Calculated properties

When lead on the indium site (site 1 of 4) in Al3In5P7As (space group Cm, No. 8) (10% Pb-doped) is calculated with DFT (PBEsol), the a-axis length is 8.172 Å, the b-axis lattice constant is 8.166 Å, the lattice parameter c is 12.20 Å, the average distance from the dopant site to its 4 nearest neighbors is 2.696 Å and the per-atom volume change ΔV/V_0 is 1.177 %. We ran DFT (PBE) on intermetallic NiAgIn4 (space group I422, No. 97) and found that its a-axis length is 6.777 Å, its lattice parameter c is 5.496 Å, its ρ_calc is 8.234 g/cc, its average nearest-neighbor distance is 2.844 Å and its shortest nearest-neighbor distance is 2.748 Å. We ran DFT (PBEsol) on titanium on the lanthanum site in Ba2LaNbO6 (barium lanthanum niobium oxide) (space group C2/m, No. 12) (1/4 substitution) and found that its a-axis length is 10.46 Å, its b-axis lattice constant is 5.981 Å, its lattice parameter c is 6.013 Å, its average distance from the dopant site to its 6 nearest neighbors is 2.078 Å and its per-atom volume change ΔV/V_0 is -2.663 %. When lead on the hafnium site in HfZrN2 (hafnium zirconium nitride) (space group Pmma, No. 51) (25% Pb-doped) is calculated with r2SCAN meta-GGA, the a-axis length is 5.535 Å, the b-axis lattice constant is 3.225 Å, the lattice parameter c is 5.585 Å, the average distance from the dopant site to its 6 nearest neighbors is 2.515 Å and the per-atom volume change ΔV/V_0 is 5.738 %. When ScGaO3 (scandium gallium oxide) (space group R3c, No. 161) is calculated with DFT (PBEsol), the a-axis length is 5.167 Å and the lattice parameter c is 13.73 Å. When V6HgGe (space group Pm-3) is calculated with DFT (PBEsol), the a-axis length is 4.793 Å. When cadmium on the indium site in rock salt indium phosphide (1/16 substitution) is calculated with DFT (PBEsol), the a-axis length is 5.453 Å, the average distance from the dopant site to its 6 nearest neighbors is 2.751 Å and the per-atom volume change ΔV/V_0 is -0.228 %. When SnGeSe2 (space group Pmc21, No. 26) is calculated with rVV10, the a-axis length is 4.088 Å, the b-axis lattice constant is 4.560 Å, the lattice parameter c is 11.55 Å, the ρ_calc is 5.386 g/cc, the average nearest-neighbor distance is 2.664 Å and the average spacing between neighboring layers is 5.778 Å. When WMoTe4 (tungsten molybdenum telluride) (space group P21/m, No. 11) is calculated with PBE+D3(BJ), the a-axis length is 6.300 Å, the b-axis lattice constant is 3.482 Å and the lattice parameter c is 13.42 Å. When RuNiSi2 (ruthenium nickel silicide) (space group Pmn21, No. 31) is calculated with DFT (PBE), the a-axis length is 3.048 Å, the b-axis lattice constant is 5.464 Å and the lattice parameter c is 6.246 Å. We ran DFT (PBEsol) on aluminum on the silicon site in titanium orthosilicate (space group Cmmm, No. 65) (12.5% Al-doped) and found that its a-axis length is 6.250 Å, its b-axis lattice constant is 6.295 Å, its lattice parameter c is 2.803 Å, its average distance from the dopant site to its 6 nearest neighbors is 1.903 Å and its per-atom volume change ΔV/V_0 is 0.814 %. We ran DFT (PBE) on hafnium on the zirconium site (11-fold site) in intermetallic Zr6CuBi2 (space group P-62m, No. 189) (8.33% Hf-doped) and found that its a-axis length is 7.847 Å, its lattice parameter c is 3.799 Å, its average distance from the dopant site to its 11 nearest neighbors is 3.219 Å and its per-atom volume change ΔV/V_0 is -0.117 %. We ran DFT (PBEsol) on nitrogen on the oxygen site (site 1 of 3) in HfSi3O8 (space group C2/m, No. 12) (6.25% N-doped) and found that its a-axis length is 8.586 Å, its b-axis lattice constant is 5.759 Å, its lattice parameter c is 4.358 Å, its average distance from the dopant site to its 3 nearest neighbors is 1.901 Å and its per-atom volume change ΔV/V_0 is 0.578 %. When niobium disilicide (space group P3112, No. 151) is calculated with DFT (PBEsol), the a-axis length is 4.768 Å and the lattice parameter c is 6.573 Å. We ran PBE+D3(BJ) on Ga4Te3S (space group P3m1, No. 156) (at a (0001) biaxial strain of -2%) and found that its a-axis length is 3.895 Å and its lattice parameter c is 16.45 Å. In experiments on NbN (P-6m2), a = 2.95, c = 2.772 Å (WC type, N-deficient, NbN0.80-NbN0.90). We ran DFT (PBE) on WC-type niobium nitride and found that its a-axis length is 2.961 Å and its lattice parameter c is 2.882 Å. When Nb substituting for Mo in WMoO6 (space group P4mm) (1 in 4) is calculated with DFT (PBE), the a-axis length is 5.342 Å, the lattice parameter c is 4.081 Å, the average distance from the dopant site to its 5 nearest neighbors is 1.936 Å and the per-atom volume change ΔV/V_0 is 1.037 %. We ran DFT (PBE) on calcium on the yttrium site in intermetallic YCoGa5 (space group P4/mmm, No. 123) (1/4 substitution) and found that its a-axis length is 4.235 Å, its lattice parameter c is 6.837 Å, its average distance from the dopant site to its 12 nearest neighbors is 2.996 Å and its per-atom volume change ΔV/V_0 is 0.426 %. When intermetallic Co2Pd (space group I4/mmm, No. 139) is calculated with DFT (PBE), the a-axis length is 2.655 Å, the lattice parameter c is 10.68 Å, the ρ_calc is 9.893 g/cc, the average nearest-neighbor distance is 2.500 Å and the shortest nearest-neighbor distance is 2.422 Å. When Hf substituting for Sn in 2H-SnS2 (space group P-3m1) (1 in 9) is calculated with PBE+D3(BJ), the a-axis length is 3.665 Å, the lattice parameter c is 5.827 Å, the average distance from the dopant site to its 6 nearest neighbors is 2.569 Å and the per-atom volume change ΔV/V_0 is 0.150 %. We ran rev-vdW-DF2 on niobium on the titanium site in PbTiSe3 (lead titanium selenide) (space group R3m, No. 160) (14.3% Nb-doped) and found that its a-axis length is 3.733 Å, its lattice parameter c is 30.98 Å, its average distance from the dopant site to its 6 nearest neighbors is 2.638 Å and its per-atom volume change ΔV/V_0 is 0.108 %. We ran DFT (PBEsol) on LiBSTe (space group Pmm2, No. 25) and found that its a-axis length is 3.118 Å, its b-axis lattice constant is 4.112 Å and its lattice parameter c is 5.828 Å. We ran r2SCAN meta-GGA on P substituting for C (site 3 of 3) in Hf6C5 (space group C2/m) (1 in 15) and found that its a-axis length is 5.747 Å, its b-axis lattice constant is 9.894 Å, its lattice parameter c is 5.716 Å, its average distance from the dopant site to its 6 nearest neighbors is 2.451 Å and its per-atom volume change ΔV/V_0 is 2.440 %. We ran r2SCAN meta-GGA on intermetallic BaPd2Bi2 (space group P4/mmm, No. 123) and found that its a-axis length is 4.643 Å, its lattice parameter c is 6.445 Å, its ρ_calc is 9.181 g/cc, its average nearest-neighbor distance is 2.976 Å and its average distance between Bi and its 6 nearest neighbours is 2.941 Å. We ran DFT (PBE) on a free-standing 2D crystal of MoSTe and found that its a-axis length is 3.365 Å, its average nearest-neighbor distance is 2.532 Å, its height difference Δz between the highest and lowest atoms is 3.377 Å and its average distance between S and its 3 nearest neighbours is 2.438 Å. When scandium on the aluminum site (site 3 of 4) in InGaAl4N6 (indium gallium aluminum nitride) (space group P3m1, No. 156) (1/16 substitution) is calculated with DFT (PBE), the a-axis length is 3.229 Å, the lattice parameter c is 15.73 Å, the average distance from the dopant site to its 4 nearest neighbors is 2.063 Å and the per-atom volume change ΔV/V_0 is 1.377 %. We ran DFT (PBE) on intermetallic TaNbGa6 (space group C2/m, No. 12) and found that its a-axis length is 9.580 Å, its b-axis lattice constant is 3.833 Å and its lattice parameter c is 7.666 Å. We ran DFT (PBEsol) on hafnium on the lanthanum site in LiLaSnP2 (lithium lanthanum tin phosphide) (space group Pmmm, No. 47) (25% Hf-doped) and found that its a-axis length is 3.940 Å, its b-axis lattice constant is 3.856 Å, its lattice parameter c is 6.488 Å, its average distance from the dopant site to its 8 nearest neighbors is 2.826 Å and its per-atom volume change ΔV/V_0 is -3.688 %. In the lab, CdS (greenockite, P63mc) shows a density of 4.9 g/cm³ (298 K, specific gravity). When cadmium sulfide (space group P63/mmc, No. 194) is calculated with r2SCAN meta-GGA, the a-axis length is 3.845 Å, the lattice parameter c is 6.453 Å, the ρ_calc is 5.807 g/cc, the average nearest-neighbor distance is 2.744 Å and the shortest nearest-neighbor distance is 2.744 Å. We ran PBE+D3(BJ) on ZrHf2S4Se2 (space group C2/m, No. 12) and found that its a-axis length is 6.320 Å, its b-axis lattice constant is 10.96 Å, its lattice parameter c is 5.904 Å, its ρ_calc is 5.967 g/cc, its average nearest-neighbor distance is 2.567 Å and its conventional-cell β is 90.93 degrees. When titanium on the niobium site in spinel lithium zinc niobate (1/4 substitution) is calculated with DFT (PBEsol), the a-axis length is 6.038 Å, the lattice parameter c is 8.314 Å, the average distance from the dopant site to its 6 nearest neighbors is 1.977 Å and the per-atom volume change ΔV/V_0 is -1.252 %. We ran DFT (PBEsol) on aluminum on the silicon site in SnMg2SiN4 (space group I-4, No. 82) (1/4 substitution) and found that its a-axis length is 4.717 Å, its lattice parameter c is 8.897 Å, its average distance from the dopant site to its 4 nearest neighbors is 1.883 Å and its per-atom volume change ΔV/V_0 is 1.412 %.